Simulation summary

formula, space group, case, method, remark, RPBE energy of H2O fragments coadsorbed on neighboring sites [eV]
rhombohedral ordered Hf0.5Zr0.5C, "R-3m, rhombohedral", (10-14)-oriented surface, RPBE, "on (10−14), O next to Hf, H to C", -0.71